{"compound": "LaRhCd₃", "space_group": "Pnma", "system": "spin-orbit: if heavy", "method": "linear response in r2SCAN", "electron-phonon coupling λ": 0.64}
{"compound": "Fe₄AlGe", "space_group": "P3m1", "system": "double counting: fixed, bands: r2scan, kelvin: 600, wavelength: 5000", "method": "r2SCAN+DMFT at 600 K with a fixed double counting", "paramagnet's gap in DMFT's optics [eV]": 0.0, "reflectance at 5000 nm by DMFT [%]": 79, "absorption coefficient at 5000 nm by DMFT [per μm]": 20.9, "weight of the conductivity under 0.5 eV by DMFT, as a share of the bands' [%]": 119, "solar absorptance of a flat surface by DMFT [%]": 43.2, "daylight transmittance of a metal's 10 nm film by DMFT [%]": 29}
{"compound": "MgHgO₂", "space_group": "R3̄m", "method": "Boltzmann equation in r2SCAN", "share of the lattice thermal conductivity that is tunnelling between modes at 300 K by the Boltzmann equation in r2SCAN [%]": 0.98, "ratio of the best direction's lattice thermal conductivity to the worst's at 300 K by the Boltzmann equation in r2SCAN": 1.60, "lattice thermal conductivity in r2SCAN at 300 K in the worst direction [W/(m K)]": 18.1, "mean width of the phonons, as a share of their frequency, at 300 K by the Boltzmann equation in r2SCAN [%]": 2.02, "mean lattice thermal conductivity at 300 K by the Boltzmann equation in r2SCAN [W/(m K)]": 21.69}
{"compound": "HfVO4", "space_group": "P2/c", "method": "r2SCAN meta-GGA", "volume [Å³ per atom]": 10}
{"compound": "Sc₅S₂", "space_group": "C2/c", "method": "r2SCAN meta-GGA", "shear modulus [GPa]": 28, "Young's modulus [GPa]": 75}
{"compound": "ScPtSi", "space_group": "Pnma", "system": "(210) surface", "method": "r2SCAN meta-GGA", "work function [eV]": 4.0}
{"compound": "chalcopyrite AgAlSe2", "space_group": "I-42d", "method": "an optimally tuned hybrid (PBE-based, with a spin-orbit correction)", "computed excess of the least direct gap over the band gap, by the optimally tuned hybrid [eV]": 0.00}
{"compound": "Mg₃HgO₄", "space_group": "Pm3̄m", "system": "(110) surface", "method": "r2SCAN+rVV10", "surface energy [J/m²]": 0.7}